At the LDA level, Al4NiCo2Ir in Pmmm (remark: doubtful: it includes the strain energy of another functional's geometry) shows an E_f of -0.75 eV/atom. According to GGA-PBE, zinc-blende aluminum arsenide has an E_f of -0.49 eV/atom. When AlAs (F-43m) is measured, the formation enthalpy is -116.3 kJ/mol, or -0.6027 eV/atom (cubic, 298 K). At the GGA-PBE level, ordered Sc0.5Al0.5N in P3m1 shows an E_f of -1.43 eV/atom. According to SevenNet-0 (machine-learned potential), I substituting for Se in WMoSe2Te2 in P-6m2 (1 in 8) (remark: doubtful: it includes the strain energy of another functional's geometry) has a ΔE_sub of 0.98 eV. According to PBEsol+D3(BJ), a neutral H interstitial in MgO in Fm-3m (54-atom cell, Mg-rich) (remark: doubtful: it includes the strain energy of another functional's geometry) has a defect formation energy of 3.56 eV. According to GGA-PBE, ZnKCsS2O6 in R3m has an E_f of -1.48 eV/atom. At the PBE+D3(BJ) level, an atomically thin sheet of Bi3SbSe2Te4 in Pm (1 layer thick) (remark: doubtful) shows an ionization potential (IP) of 5.22 eV. At the PET-OMAD-S+D3(BJ) (machine-learned potential) level, ordered Zn0.5Hg0.5Te (11-20) in R3m (d_slab = 4.5 Å) shows a surface formation energy of 0.41 J/m². At the GGA-PBEsol level, zinc-blende hafnium carbide shows a theoretical bandgap of 0.19 eV. According to GGA-PBEsol, Sc2GeSiO7 in Cm has an atomic volume of 11.9 Å3/atom. According to r²SCAN, the (11-20) surface of HfMoN2 in P-6m2 (4.5 Å film) has a vacuum work function of 3.74 eV. According to LDA, Sb substituting for Mn in Sc2MnSe4 in I41/amd (1 in 4) (remark: doubtful: it includes the strain energy of another functional's geometry) has a ΔE_sub of 1.11 eV.